Calculated properties

r²SCAN+rVV10 gives cubic Zr3Pd3Bi4 [I-43d] a density of 10.80 g/cm³, an energy above competing phases of 65 meV/atom and a cohesive energy of 4.66 eV/atom.